DFT results

Calculations on Ti3Nb3Si2 (Pmm2) (1 + 1 superlattice) with DFT (PBEsol) yield a reflectance (589 nm) of 56.00 %, a n(589 nm) of 3.567, a 589 nm extinction coefficient of 3.401, a n(193 nm) of 1.597 and a 193 nm extinction coefficient of 2.335.